Computed values

Task: estimate the r2SCAN ΔSCF result for a Zn atom (neighbours O at 1.95, 1.97, 2.01 and 2.03 Å; nearest metal Zn at 3.06 Å) in amorphous In-Zn oxide (In:Zn = 1:2) (defect-free, quenched sample 6) (remark: not checked against measurements; a learned potential made the glass).
Answer: core-level Zn 2p binding-energy shift (relative to its element's mean in the defect-free film) -0.01 eV